Simulation summary

Crystal; Space group; Case; experimental value; Functional; Result
Au2Cu; P-3m1; +0.75% biaxial strain in the (0001) plane; -; r2SCAN+D4; computed band gap 0.00 eV
CdZn3Se4; Pmm2; +2.4% biaxial strain in the (100) plane; -; Stillinger-Weber (force field); "E_strain 9.943 meV/atom; avg. in-plane stress (+ = tension) 2.708 GPa"
AlAsInSb; R3m; -; -; GGA-PBEsol; DOS at the Fermi level 0.025 states/eV per atom
InN₄Sc₃; R-3m; -; -; r²SCAN; bulk modulus B0 207 GPa
Cl₈SbTa; P2; -; -; revPBE; hole effective mass (harmonic mean over directions) 1.853 m_e
Co₂NiPdPt₂; C2/m; under biaxial strain of +1% in the (001) plane; -; LDA; net magnetic moment μ 0.94 Bohr magnetons per atom
Hf₃N₄; I-43d; -; "Hf3N4 (cubic Th3P4 type, I-43d): band gap 1.8 eV (nearly direct; spectroscopy combined with theory, soft X-ray spectroscopy)"; PBE0; computed minimum vertical band gap 3.698 eV
NiAs-type NiBi; P63/mmc; -1% uniaxial strain along [0001]; -; r²SCAN; average Poisson strain 0.375 %